Computed values

At the PBE level, LiMg6GaO8 [P4/mmm] (+2% uniaxial strain along [110]) shows a frequency of the lowest Γ-point optical mode (negative values denote imaginary frequencies) of 116.0 cm-1, a relative permittivity εr (electronic contribution, averaged over directions) of 3.457 and a polarization-averaged long-wavelength refractive index of 1.859. According to r2SCAN, PbSnSSe [Pmm2, no. 25] (under uniaxial strain of -4.5% in the [001] direction) has a computed Eg of 0.00 eV. At the PET-MAD-S 1.6 (machine-learned potential) level, Be2NiMgAl2 [Pm] (at 12 GPa) shows a volume of 11.8 A^3/atom. At the LDA level, WNbS₂Te₂ [P3m1, no. 156] shows a DOS(EF) of 0.849 states/eV per atom. At the rev-vdW-DF2 level, Sn3Si3C4Ge2 [P3m1] (-4.5% uniaxial strain along [1-100]) shows a volume of 16.3 A^3/atom. At the optB88-vdW level, WMo₂ReSe₈ [Pmm2, no. 25] (-2% biaxial strain parallel to (010)) shows a computed Eg of 0.00 eV. According to WC, Ti3WIrCu5 [Amm2] (at 6 GPa) has a computed Eg of 0.00 eV. At the PW91 level, PbSiGe₂ [R3m, no. 160] (under uniaxial strain of -3% in the [11̄00] direction) shows an average DOS within approximately ±0.2 eV of the Fermi level of 0.165 states/eV per atom, a mean Fermi speed of 6.550 10⁵ m/s, an energy relative to the unstrained structure of 5.368 meV/atom and a uniaxial stress σ (positive in tension) of -2.031 GPa. At the PBEsol level, TiMoS5 [Pmn21] (remark: doubtful: the cell's symmetry or starting geometry may have kept it from a lower structure) shows a longest S–neighbour distance in the first coordination sphere of 2.488 Å. According to PET-MAD-S 1.6 (machine-learned potential), ordered Na₀.₅Li₀.₅Cl [P4/mmm, no. 123] (-3% biaxial strain parallel to (001)) has a volume of 18.8 A^3/atom. At the revTPSS level, MnPtBi [P42/mmc] (remark: doubtful: it includes the strain energy of another functional's geometry) shows a formation energy per atom of 0.04 eV/atom. At the PBE+D4 level, strontium magnesium fluoride [Cmc2₁, no. 36] (-2% biaxial strain parallel to (001)) (remark: doubtful) shows a hole effective mass (harmonic mean over directions) of 5.832 m_0. At the MACE-MPA-0 (machine-learned potential) level, Li2Si [R-3m] (-3% uniaxial strain along [0001]) shows an energy relative to the unstrained structure of 5.184 meV/atom and a uniaxial stress σ (positive in tension) of -3.297 GPa. According to PBE, Co₃RuSi₄ [R3, no. 146] has an average DOS within approximately ±0.2 eV of the Fermi level of 0.561 states/eV per atom, an electron spin polarization in an energy window around EF of -49.01 % and a maximum site-projected spin moment of 0.292 Bohr magnetons. At the PBE+D3 level, ZnCl2 [R-3m] (at 1.5 GPa) shows a computed Eg (direct) of 4.304 eV. According to LDA, Ga3Al3N2P4 [Cm] (+1.6% biaxial strain in the (010) plane) has an avg. in-plane stress (+ = tension) of 3.539 GPa.